{"compound": "La2Zn", "space_group": "C2/c, #15", "system": "on the lattice of MgLa2", "method": "PBEsol", "calculated bandgap [eV]": 0.00}
{"compound": "BeS", "space_group": "F-43m, #216", "system": "on the lattice of BeSe", "method": "DD-r²SCANH", "calculated bandgap [eV]": 5.13, "measured": "unstrained BeS (F-43m): band gap = 5.5 eV"}
{"compound": "rock-salt SrO", "method": "LDA", "calculated bandgap [eV]": 3.16, "measured": "band gap = 6.0 eV (NaCl type, approximate)"}
{"compound": "NaGeAs", "space_group": "P63mc, #186", "method": "HSE06", "calculated bandgap [eV]": 0.84}